When BaN₆ (space group P2₁/m, monoclinic) is calculated with r2SCAN meta-GGA, the high-frequency dielectric constant ε∞ is 2.93, the frequency of the lowest Γ-point optical mode is 43 cm⁻¹, the highest Γ-point phonon frequency including LO–TO splitting is 2240 cm⁻¹ and the average frequency ω_avg of the polar lattice vibrations is 136 cm⁻¹.

When CuSrSF (space group Cmme, orthorhombic) is calculated with r2SCAN meta-GGA, the high-frequency dielectric constant ε∞ is 4.75, the frequency of the lowest Γ-point optical mode is 27 cm⁻¹ and the highest Γ-point phonon frequency including LO–TO splitting is 392 cm⁻¹.

We ran r2SCAN meta-GGA on TiMgBi₂O₆ (space group P2₁/c, monoclinic) and found that its high-frequency dielectric constant ε∞ is 6.53, its lowest optical phonon frequency is -45 cm⁻¹ and its highest Γ-point phonon frequency including LO–TO splitting is 663 cm⁻¹.

When OsAsTe (space group P2₁/c, monoclinic) is calculated with r2SCAN meta-GGA, the high-frequency dielectric constant ε∞ is 16.21, the frequency of the lowest Γ-point optical mode is 101 cm⁻¹ and the highest vibrational frequency is 309 cm⁻¹.

We ran r2SCAN meta-GGA on RbLuS2 (space group R-3m) and found that its high-frequency dielectric constant ε∞ is 4.53, its lowest optical phonon frequency is 71 cm⁻¹ and its highest vibrational frequency is 295 cm⁻¹.

We ran r2SCAN meta-GGA on CdLaKAs₂ (space group Cmc2₁, orthorhombic) and found that its high-frequency dielectric constant ε∞ is 9.86.

When LaBa₂SbO₆ (space group R3̄, rhombohedral) is calculated with r2SCAN meta-GGA, the high-frequency dielectric constant ε∞ is 4.01, the frequency of the lowest Γ-point optical mode is 38 cm⁻¹, the highest Γ-point phonon frequency including LO–TO splitting is 721 cm⁻¹ and the average frequency ω_avg of the polar lattice vibrations is 128 cm⁻¹.

We ran r2SCAN meta-GGA on MoMgO₄ (space group I4₁/amd, tetragonal) and found that its high-frequency dielectric constant ε∞ is 3.38, its lowest optical phonon frequency is -46 cm⁻¹ and its highest Γ-point phonon frequency including LO–TO splitting is 973 cm⁻¹.

When Cu₂ThP₂ (space group P3̄m1, trigonal) is calculated with r2SCAN meta-GGA, the high-frequency dielectric constant ε∞ is 21.17.

In the lab, PbI2 (2H, P-3m1) shows an electronic permittivity of 6.1 (in the basal plane). When 6H-PbI₂ (space group P3m1, trigonal) is calculated with r2SCAN meta-GGA, the high-frequency dielectric constant ε∞ is 5.62.

We ran r2SCAN meta-GGA on HgZnS₄C₄N₄ (space group I4̄, tetragonal) and found that its high-frequency dielectric constant ε∞ is 3.38, its frequency of the lowest Γ-point optical mode is 32 cm⁻¹ and its highest Γ-point phonon frequency including LO–TO splitting is 2220 cm⁻¹.

When ZrO₅S (space group P4/nmm, tetragonal) is calculated with r2SCAN meta-GGA, the high-frequency dielectric constant ε∞ is 3.45, the frequency of the lowest Γ-point optical mode is 16 cm⁻¹, the highest Γ-point phonon frequency including LO–TO splitting is 1265 cm⁻¹ and the average frequency ω_avg of the polar lattice vibrations is 130 cm⁻¹.

When TaCoO₄ (space group P2/c, monoclinic) is calculated with r2SCAN meta-GGA, the high-frequency dielectric constant ε∞ is 7.25, the frequency of the lowest Γ-point optical mode is 109 cm⁻¹ and the highest Γ-point phonon frequency including LO–TO splitting is 822 cm⁻¹.

We ran r2SCAN meta-GGA on PbCsBr₃ (space group P6₃/mmc, hexagonal) and found that its high-frequency dielectric constant ε∞ is 3.57.

When L-Mg₂NF is calculated with HSE06 hybrid DFT, the high-frequency dielectric constant ε∞ is 3.34, the frequency of the lowest Γ-point optical mode is 126 cm⁻¹ and the highest Γ-point phonon frequency including LO–TO splitting is 703 cm⁻¹.

When half-Heusler ZrFeTe is calculated with r2SCAN meta-GGA, the high-frequency dielectric constant ε∞ is 18.61, the lowest optical phonon frequency is 200 cm⁻¹, the highest Γ-point phonon frequency including LO–TO splitting is 318 cm⁻¹, the mean Born dynamical charge on Fe is -6.47 e and the highest principal index of refraction is 4.31.